Simulation summary

crystal; space group; functional; net magnetization [μB/atom]
Na₃MoCl₆ (sodium hexachloromolybdate(III)); P6₃/mcm; r²SCAN+rVV10; 0.00
Sr₃MoO₆; P2₁/c; DFT-r2SCAN; 0.00
Ta2Cr3Al15; Fmmm; DFT-PBE; 0.00
Ti5B6H6; P-6m2; DFT-PBE; 0.00
CoMnFeRuO₆; R3; r²SCAN+U; 0.00
(CNCl)₂(CO₂); P-3m1; r²SCAN+D4; 0.00
BaLa₂CoO₅; I4/mcm; DFT-PBE; 0.33
YZrNS₂; Fddd; DFT-r2SCAN; 0.00